DFT results

BeCdGe2P4 [I-4] / DD-r2SCANH with spin-orbit coupling / excess of the smallest direct bandgap over the fundamental bandgap at the DD-r2SCANH level 0.30 eV
CdIn2Se2S2 [F-43m], (100) surface plane / r2SCAN+rVV10 / E_surf 0.5 J/m^2